{"formula": "monoclinic hafnium(IV) oxide", "case": "Br at the O position, charge 0, spin 1/2, on the O site with 3 Hf at a mean 2.08 Å, about C1 symmetry, nucleus: Hf with 7 O at 2.04 to 2.28 Å, 3.05 Å from the atom with the most spin", "xc": "r2SCAN on HSE06 geometries", "remark": "hardly checked against measurements for such a metal; the orbital term is left out, and may be large; the isotropic part lacks core polarization", "isotropic component of the ¹⁷⁷Hf hyperfine tensor [MHz]": -27.1, "axial part (A∥ − A_iso)/2 of the ¹⁷⁷Hf hyperfine tensor [MHz]": 5.62}